formula  symmetry  case  theory  remark  result  experimental value
cubic AgS  F-43m, No. 216  -  PBE+D3(BJ)  -  DOS within ~0.2 eV of E$_{F}$ 0.899 states/eV per atom; average Fermi velocity 4.754 10⁵ m/s; arithmetic mean of the Voigt and Reuss shear moduli 1.99 GPa; VRH Young's modulus 5.91 GPa; elastic constant C$_{11}$ 67.53 GPa; elastic constant C$_{12}$ 67.08 GPa  -
orthorhombic SnSi$_{3}$C$_{2}$Ge$_{2}$  Pmm2, No. 25  +2.4% (001) biaxial strain, out-of-plane dimension fixed  DFT (PBEsol)  -  DOS within ~0.2 eV of E$_{F}$ 0.302 states/eV per atom; average in-plane normal stress (+ tensile, − compressive) 5.036 GPa  -
orthorhombic Mo$_{2}$TiNbN$_{4}$  Pmmm, No. 47  -  rev-vdW-DF2  -  DOS within ~0.2 eV of E$_{F}$ 0.592 states/eV per atom  -
orthorhombic Ag$_{3}$Sn  -  +2.4% equibiaxial strain in (001)  LAK  doubtful: the k-mesh, or the interpolation on it, may be too coarse  DOS within ~0.2 eV of E$_{F}$ 0.228 states/eV per atom  -
isoferroplatinum (Pt$_{3}$Fe)  -  -  MS2  not the ground state  DOS within ~0.2 eV of E$_{F}$ 0.907 states/eV per atom; average Fermi velocity 3.896 10⁵ m/s; spin polarisation near the Fermi level -23.53 %; maximum site-projected spin moment 3.421 μ_B  ordered moment = 3.3 μB (for Fe)
WReS4  P-6m2  -  r2SCAN+rVV10  -  DOS within ~0.2 eV of E$_{F}$ 0.384 states/eV per atom; spin polarisation near the Fermi level 67.89 %; maximum site-projected spin moment 0.774 μ_B  -
Hf3WC4  Pm-3m  -  DFT (PBEsol)  -  DOS within ~0.2 eV of E$_{F}$ 0.295 states/eV per atom  -
MnFe2  Fmmm  +1.5% shear strain between [001] and [100]  DFT (PBEsol)  -  DOS within ~0.2 eV of E$_{F}$ 1.186 states/eV per atom; average Fermi velocity 2.922 10⁵ m/s; spin polarisation near the Fermi level 48.38 %; maximum site-projected spin moment 2.181 μ_B  -
monoclinic MoFeAl$_{6}$  C2/m, No. 12  -2.4% equibiaxial strain in (100)  DFT-LDA  -  DOS within ~0.2 eV of E$_{F}$ 0.524 states/eV per atom; energy relative to the unstrained structure 16.32 meV atom⁻¹; average in-plane normal stress (+ tensile, − compressive) -8.318 GPa  -
tetragonal TaSbSe$_{5}$  I4mm, No. 107  -  optB86b-vdW  -  DOS within ~0.2 eV of E$_{F}$ 0.434 states/eV per atom  -
TiMoSe2Te2  P-6m2  on the lattice of WMoSe2Te2  PBE+D3(BJ)  -  DOS within ~0.2 eV of E$_{F}$ 0.546 states/eV per atom  -
monoclinic Pt$_{4}$Pd  C2/m, No. 12  -  DFT (PBEsol)  -  DOS within ~0.2 eV of E$_{F}$ 1.818 states/eV per atom  -